First-principles data

Compound & Space group & Case & Theory & Remark & Result \\
\hline
trigonal Al$_{2}$GaN$_{3}$ & P3m1, #156 & P3m1 chemical order, 33% hetero-pairs & PW91 & - & heat of formation -1.28 eV atom⁻¹ \\
orthorhombic AuLiTe & Fddd, #70 & -3% [010] uniaxial strain & DFT-PBE & - & calculated bandgap energy 1.42 eV \\
β-Al$_{2}$Ca$_{3}$N$_{4}$ & - & -1% [001] uniaxial strain & HSE06@PBE & - & calculated bandgap energy 3.95 eV \\
cubic Al$_{3}$GaN$_{4}$ & Pm$\bar{3}$m, #221 & - & revPBE & without LO-TO splitting & highest Γ-point phonon frequency 653 cm⁻¹ \\
tetragonal AgGaY$_{2}$ & P4/mmm, #123 & - & DFT-PBE & - & volume 23.6 Å³ per atom \\
hexagonal InO$_{3}$Sc & P6$_{3}$/mmc, #194 & - & DFT-r2SCAN & - & effective mass of electrons 0.36 m_0 \\
rhombohedral CrLiSSe & R3m, #160 & - & PET-OMat-S (machine-learned potential) & without LO-TO splitting & highest Γ-point phonon frequency 304 cm⁻¹ \\
Y6AlGaN8 & C2/m & - & DFT (LDA) & doubtful: it includes the strain energy of another functional's geometry & heat of formation -1.69 eV atom⁻¹ \\
TaMnCoAl & F-43m & -0.75% uniaxial strain along [110] & DFT-PBE & - & crystal density 10.19 g/cm3; mean nearest-neighbour (NN) spacing 2.564 angstrom; minimum first-shell coordination distance d$_{min}$ of Co 2.564 angstrom; longest Co–X distance (X = first-shell neighbor) 2.582 angstrom; average transverse strain 0.195 % \\
orthorhombic Si$_{4}$W$_{3}$Zr & Pmm2, #25 & uniaxial [010] strain of +1%, laterally clamped & DFT-PBEsol & - & electronic density of states near the Fermi level (within about 0.2 eV) 0.447 states/eV per atom; E(ε) − E(0) 1.548 meV per atom; uniaxial tensile stress (negative in compression) 3.273 GPa \\
rhombohedral As$_{3}$Ga$_{4}$P & R3m, #160 & - & DFT-PBEsol & - & heat of formation -0.33 eV atom⁻¹ \\
hexagonal GeSi & P$\bar{6}$m2, #187 & (0001)-plane biaxial strain: +1.6%, cell clamped out of plane & GFN1-xTB (tight binding) & - & E(ε) − E(0) 6.465 meV per atom; ⟨σ$_{∥}$⟩ (tension positive) 2.671 GPa \\